Calculated properties

MoO2Cl2 adsorbed on the Cl-precovered (4.8 nm⁻²), Si-terminated (112) surface of tetragonal MoSi2, 1.24 nm² cell
functional: rev-vdW-DF2
remark: this method missed its lab check on clean surfaces; the surface itself rearranges; the layer rearranges into a higher form than its reference, and a lower one may exist
adsorption energy ΔE_ads (exothermic negative): -2.13 eV

Mo(CO)6 adsorbed on Si0.5Ge0.5(100), with OH on each dimer's Si and H on its Ge, on alternate sides of the row, coverage 0.82 per nm², intact
functional: RPBE-D3//r2SCAN+rVV10
remark: not checked against measurements; one random arrangement of the alloy
adsorbate binding energy E_b (more negative = stronger binding): -0.53 eV

SiCl4 on Si-terminated CoSi2(111) with 1.3 iPr-amd nm⁻² preadsorbed, 1.49 nm² cell, iPr-amd: N,N'-diisopropylacetamidinate
functional: r2SCAN+rVV10//rev-vdW-DF2
remark: the same calculation in rev-vdW-DF2 missed its lab check on clean surfaces
adsorption energy ΔE_ads (exothermic negative): -0.47 eV

HBr/a-Si3N4 (4.3 F nm⁻², 4.3 NH nm⁻²), coverage 0.86 per nm², intact
functional: r2SCAN+rVV10
remark: not checked against measurements; one small patch, and a learned potential made the glass; the surface is metastable, as it has a lower form; at best metastable, as a reacted form is lower in r2SCAN+rVV10
adsorbate binding energy E_b (more negative = stronger binding): -0.40 eV

adsorbed RhCl(CO)2 on RhAl(110) (mixed Al/Rh termination, CH3 precoverage 5.9 nm⁻²), 1.01 nm² cell
functional: optB88-vdW//rev-vdW-DF2
remark: the same calculation in rev-vdW-DF2 missed its lab check on clean surfaces; it may split as it lands
adsorption energy ΔE_ads (exothermic negative): -2.66 eV

CO on O-precovered Rh(111) (11.9 O/nm²), 1.01 nm² cell
functional: RPBE//rev-vdW-DF2
remark: the same calculation in rev-vdW-DF2 missed its lab check on clean surfaces
adsorption energy ΔE_ads (exothermic negative): -1.04 eV
weakening of adsorption relative to the clean surface (positive if weaker): 0.55 eV

NiCp2 adsorbed on Ir(111), with a quarter layer of O in fcc hollows (2×2), coverage 0.98 per nm², intact
functional: rev-vdW-DF2
remark: not checked against measurements; partly dissociated, with a bond stretched by over 18%
adsorbate binding energy E_b (more negative = stronger binding): -1.98 eV

Si(OEt)4 adsorbed on a free monolayer of MoS2, with one top S in 16 missing, coverage 0.72 per nm², intact
functional: RPBE-D3//r2SCAN+rVV10
remark: not checked against measurements
adsorbate binding energy E_b (more negative = stronger binding): -0.84 eV

Cl2 adsorption on clean Ia-3 Y2O3(111), coverage 0.52 per nm², intact
functional: r2SCAN+rVV10
remark: not checked against measurements; at best metastable, as a reacted form is lower in r2SCAN+rVV10
adsorbate binding energy E_b (more negative = stronger binding): -1.02 eV

Ni(iPr-amd)2 adsorbed on Al/Ni-terminated NiAl(110) precovered with 4.9 C2H5 per nm², 1.64 nm² cell, iPr-amd: N,N'-diisopropylacetamidinate
functional: rev-vdW-DF2
remark: this method missed its lab check on clean surfaces
adsorption energy ΔE_ads (exothermic negative): -0.93 eV

octafluorocyclobutane adsorbed on GaN(0001), with OH on three in four of the top Ga atoms and H2O on the rest, coverage 0.95 per nm², intact
functional: rev-vdW-DF2//r2SCAN+rVV10
remark: not checked against measurements; the slab has an unscreened polarization field; the surface is metastable, as it has a lower form
adsorbate binding energy E_b (more negative = stronger binding): -0.27 eV

SiH3(NMe2) adsorbed on hydroxylated monoclinic ZrO2(-111), with 2.3 terminal OH, 2.3 bridging OH and 2.3 H2O per nm², coverage 0.75 per nm², intact
functional: HSE06-D3//r2SCAN+rVV10
remark: not checked against measurements
adsorbate binding energy E_b (more negative = stronger binding): -1.22 eV